## TiMo<sub>3</sub> (Cmmm, #65), neutral titanium vacancy (VTi), 36-atom cell
DFT-r2SCAN results
mean outward shift of the defect site's first shell of neighbours: -0.088 Å
largest shift of a host atom: 0.138 Å

## Pb<sub>7</sub>S<sub>5</sub>Se<sub>2</sub> (I4/mmm, #139), neutral sulfur vacancy (VS) (site 3 of 3), 28-atom cell
DFT-PBEsol results
mean outward shift of the defect site's first shell of neighbours: -0.048 Å
largest shift of a host atom: 0.151 Å

## Ba<sub>2</sub>Au<sub>3</sub>Ge (Pmm2, #25), neutral barium vacancy (VBa) (next to 8 Au and 4 Ge), 24-atom cell
DFT-r2SCAN results
mean outward shift of the defect site's first shell of neighbours: -0.190 Å
largest shift of a host atom: 0.728 Å

## Ti<sub>3</sub>Fe<sub>4</sub>Ga (P4/mmm, #123), neutral titanium vacancy (VTi) (14-fold site), 32-atom cell
DFT-PBEsol results
mean outward shift of the defect site's first shell of neighbours: -0.029 Å
largest shift of a host atom: 0.120 Å